## BaSr3Mg2AsP3 (space group Cm, monoclinic)
HSE06 results
remark: doubtful: it includes the strain energy of another functional's geometry
ΔH_mix relative to BaSr3Mg2As4 (Cm) and BaSr3Mg2P4 (Cm): 0.786 meV/atom

## BaSr3Mg2As3P (space group Cm)
WC results
remark: doubtful: it includes the strain energy of another functional's geometry
ΔH_mix relative to BaSr3Mg2As4 (Cm) and BaSr3Mg2P4 (Cm): -3.118 meV/atom